amorphous SiO₂ film surface with an areal OH density of 4.1/nm², reaction OH* + pyrrole → NC4H4* + H2O, 1.45 nm² cell, gas at 10 Pa | transition-state theory on rev-vdW-DF2//r2SCAN+rVV10 (remark: this method missed its lab check on sticking probabilities; an approximate top, which may be no true saddle; one patch of a glass that a learned potential made; the slab has a lower form) | log10 of the rate constant of the reverse reaction in s⁻¹ at 250 °C: 10.1 | log10 of the reaction probability at 250 °C: -12.4
bare AlN(10-10), etch step SF4(g) → 2 F (each on 1 Al) + SF2 (on 1 N) (SF4 breaking its S-F bond), 0.93 nm² cell | HSE06-D3(BJ)//r2SCAN+rVV10 (remark: not checked against measurements) | product energy relative to the separated reactants: -5.94 eV
gas-phase dissociative electron attachment e⁻ + MnCp(NH2) → MnCp⁻ + NH2 | PBE0-D3(BJ)//ωB97X-D3(BJ) (remark: not checked against measurements) | thermodynamic threshold (T = 0 K): 2.65 eV
B-tantala, interstitial Au, with the pure elements as reservoirs | r2SCAN with HSE06 band edges (remark: a lower state may be missing; not checked against measurements) | E_form (EF at midgap): 2.95 eV | most stable charge state with the Fermi level at midgap: 1 e
amorphous Al2O3 with 7.2 OH per nm², C6H6 adsorbed, 1.11 nm² cell | r2SCAN+rVV10 (remark: includes a surface proton's move; one patch of a glass that a learned potential made; the slab has a lower form) | Δμz of the cell on adsorption, with z along the outward normal and positive meaning positive end outward: 0.01 e Å | zero-point energy correction to the adsorption energy: 0.04 eV | ΔS_ads (harmonic, 250 °C, 1 bar): -133 J/(mol K)
zircon-type hafnium silicate, interstitial H adjacent to Si on the Hf site, charge -1, C1 symmetry, atom: the defect's Si, with 1 H and 3 O as neighbours | DFT-r2SCAN | highest single-atom vibrational wavenumber with all other atoms frozen: 682 1/cm | Einstein wavenumber along the intermediate principal axis (all other atoms fixed): 592 1/cm | Einstein-oscillator wavenumber ν̃_E for one atom vibrating along its axis of smallest force constant in an otherwise rigid lattice: 469 1/cm
Σ31 (51-60) twin boundary in WC-type TaN | DFT-r2SCAN (remark: not checked against measurements; a lower structure may exist) | specific grain boundary energy: 2.550 J/m² | V_exc/A: 0.38 Å
wurtzite ZnO (P63mc), Cu on Zn's site next to a vacancy of Zn, charge 0, spin 3/2, about C1 symmetry, nucleus: O with 1 Cu at 1.94 Å and 3 Zn at 1.94 to 2.01 Å, 1.94 Å from the atom with the most spin | DFT-HSE06 (remark: sensitive to the k-mesh) | smallest-magnitude principal value of the ¹⁷O hyperfine tensor: 0.91 MHz | ¹⁷O A-tensor eigenvalue of intermediate magnitude: -4.30 MHz | largest-magnitude principal value of the ¹⁷O hyperfine tensor: -6.83 MHz | core spin-polarisation contribution to A_iso(¹⁷O): 3.47 MHz
OH-covered a-InGaZnO₄ with 6.9 OH nm⁻², reaction O-Ta(NtBu)(NEt2)2* + H2O → O-Ta(NtBu)(NEt2)(OH)* + HNEt2 (co-reactant's ligand exchange; following O-H* + Ta(NtBu)(NEt2)3 → O-Ta(NtBu)(NEt2)2* + HNEt2; the grafted Ta is bonded to two O of the surface), 1.16 nm² cell | transition-state theory on RPBE//r2SCAN+rVV10 (remark: r2SCAN+rVV10 missed its lab check on barriers; a higher saddle may lie on the way; one patch of a glass that a learned potential made; the reference surface relaxed to a lower form) | log10 of the reaction rate per free site in s⁻¹ from the gas at 1 Torr and 200 °C: -2.6 | log10 of the reaction rate per free site in s⁻¹ from the gas at 1 Torr and 300 °C: -1.8 | log10 of the reaction rate per free site in s⁻¹ from the gas at 1 Torr and 400 °C: -1.2 | log10 of the rate coefficient in s⁻¹ for crossing the barrier out of the adsorbed state at 100 °C: 3.8 | log10 of the rate coefficient in s⁻¹ for crossing the barrier out of the adsorbed state at 200 °C: 5.7 | log10 of the rate coefficient in s⁻¹ for crossing the barrier out of the adsorbed state at 300 °C: 6.9
reactant complex of the gas-phase abstraction Pt(CH3)2(cod) + OH → Pt(CH2)(CH3)(cod) + H2O, doublet; cod: 1,5-cyclooctadiene | r2SCAN-D4//ωB97X-D3(BJ) (remark: not checked against measurements) | relative enthalpy at 298 K (vs. separated reactants): -110.8 kJ mol⁻¹
non-crystalline In-Zn oxide of metal composition In:Zn = 2:1, O atom (bonded to 1 In and 3 Zn; 3.47 Å from the defect) at interstitial H (charge -1; as a hydroxyl; nearest metals Zn at 2.2 Å, In at 2.6 Å, Zn at 2.9 Å, In at 3.1 Å and In at 3.1 Å) | LAK on r2SCAN geometries (remark: such values missed their lab check; a learned potential made the glass; the structure isn't a minimum in HSE06; it may ionize in a larger cell; metals trap two of the electrons, and in HSE06 such forms are almost never as stable as charge +1; includes a lasting rearrangement of the glass) | ¹⁷O C_Q: -1.02 MHz
bare W(110), O atom (in OH; bonded to H, and to 3 W of the surface; one of 2 alike) of reacted H2O2 (split into 2 × OH (on W)), coverage 0.88 per nm² | RPBE ΔSCF on r2SCAN+rVV10 geometries (remark: its lab check passed, but had no case like this; other products may be lower) | O 1s core-level binding energy relative to EF (calibrated against one experimental peak): 532.70 eV
rutile-structured TiO₂, (001) film at +1% biaxial strain, space group I212121, the ideal rutile cell's axes a ≤ b | PBEsol on r2SCAN+rVV10 geometries (remark: not checked against measurements; its symmetry isn't settled) | mean Born effective charge Z*aa of Ti: 6.07 e | mean Ti BEC along b: 6.07 e | mean Born effective charge Z*cc of Ti: 7.65 e | mean Born effective charge Z*aa of O: -3.04 e | mean O BEC along b: -3.04 e | mean Born effective charge Z*cc of O: -3.82 e
aqueous equilibrium H2P2O7²⁻ ⇌ HP2O7³⁻ + H⁺, ligand, in any protonation state: pyrophosphate | ωB97M-V/SMD//B3LYP-D4 with no outer waters and a literature proton hydration energy (remark: this method missed its lab check; the method's mean absolute error on like measurements is 3.0 log units) | pKa (25 °C): 9.9 | standard free energy of reaction (ΔG°_r, 25 °C): 56.5 kJ mol⁻¹
formation of NH₂* and H* from NH₃* on the Ru(0001) slab with EtCp preadsorbed at a surface density of 1.3 nm⁻², 1.59 nm² cell | r2SCAN+rVV10//rev-vdW-DF2 (remark: the same calculation in rev-vdW-DF2 missed its lab check on clean surfaces' barriers) | Ea from the adsorbed reactant: 1.31 eV | activation barrier for the back reaction starting from separately adsorbed products: 1.57 eV
gaseous MoBr4⁺, doublet, cation of: molybdenum tetrabromide | ωB97X-D3(BJ) | Hirshfeld charge on Mo: 0.61 e | charge on each bromine atom by Hirshfeld partitioning: 0.10 e | Hirshfeld spin population on the Mo atom: 0.75 | Hirshfeld spin population on each Br atom: 0.06
Mo adatom on Au(111) | r2SCAN+rVV10 (remark: this method missed its lab check on metal adatoms) | atomic adsorption energy with respect to the isolated atom (negative means binding): -2.520 eV
amorphous SiN:H containing 20 at.% hydrogen (modeled as Si₄₄N₆₂H₂₆), reaction Si-H + H2O → Si-OH + H2 of one molecule with one Si-H bond, at one 1.49 Å bond picked for a low transition state, with the attacked Si bonded to 1 H and 3 N, and the leaving H to 1 Si | transition-state theory on r2SCAN+rVV10 (remark: not checked against measurements; the glass is a bond-switching model; no tunnelling or back reaction) | log10 of the pre-exponential factor in s⁻¹ at 25 °C, including the zero-point contribution: 14.8 | log10 of the reaction rate constant k in s⁻¹ at 400 °C, starting from the molecular precursor state beside the bond: 9.8 | log10 per-bond rate (s⁻¹, equilibrated with 1 bar of gas, 400 °C): 0.4 | log10 of the pre-exponential factor in s⁻¹ at 400 °C, including the zero-point contribution: 13.5 | log10 of the reaction rate constant k in s⁻¹ at 900 °C, starting from the molecular precursor state beside the bond: 10.9 | log10 per-bond rate (s⁻¹, equilibrated with 1 bar of gas, 900 °C): 2.4
gaseous SbF⁻, doublet, anion of: antimony monofluoride | ωB97X-D3(BJ) | Hirshfeld charge on Sb: -0.63 e | Hirshfeld charge on F: -0.38 e | Hirshfeld spin population on the Sb atom: 0.95 | Hirshfeld spin population on the F atom: 0.05
amorphous mixed oxide of indium, gallium and zinc in the atomic proportions 1:1:2, O atom (bonded to 2 In and 2 Zn; 2.50 Å from the defect) at interstitial H (charge -1; as H on metal; nearest metals Zn at 1.7 Å, In at 2.1 Å, Zn at 2.3 Å, Ga at 2.6 Å and In at 3.2 Å) | DFT-r2SCAN (remark: such values missed their lab check; a learned potential made the glass; usually not the lowest form at this charge) | ¹⁷O C_Q: -2.10 MHz | quadrupolar asymmetry parameter ηQ: 0.37
the reaction 2 Ru(dmbd)(CO)3(g) + 3/2 Si2H6(g) → Ru2Si3(s) + 6 C2H2(g) + 6 CO(g) + 17/2 H2(g), dmbd: 2,3-dimethylbutadiene | rev-vdW-DF2 (remark: this method missed its lab check, putting depositions too far uphill) | ΔEel for the reaction: 17.36 eV | reaction free energy at 200 °C with each gas at 1 bar: 4.41 eV | reaction free energy at 300 °C with each gas at 1 bar: 2.10 eV | reaction free energy at 400 °C with each gas at 1 bar: -0.21 eV
gas-phase reaction SiCl(CH3)3 + SiH(OSiH3)3 → SiH(CH3)3 + SiCl(OSiH3)3, second reactant: a molecular model of a hydride; surface modeled: silica | PW6B95-D3(BJ)//ωB97X-D3(BJ) (remark: not checked against measurements) | molar reaction enthalpy ΔrH at T = 298 K: 12.0 kJ mol⁻¹
random hcp Ru0.667Ir0.333 alloy | DFT-r2SCAN | average net atomic charge of Ru from Bader analysis: 0.14 e | average net atomic charge of Ir from Bader analysis: -0.28 e
Si-terminated NbSi₂(101̄2) with one Nb atom 1.2 Å below the surface replaced by Cu | r2SCAN+rVV10 on rescaled rev-vdW-DF2 geometries (remark: the same calculation in rev-vdW-DF2 missed its lab check on pure metals) | formation energy of substitutional Cu on the Nb site (referenced to the elemental solids): 1.95 eV | segregation energy ΔE_seg referenced to a like site 4.1 Å beneath the surface (negative values favour this site): -1.69 eV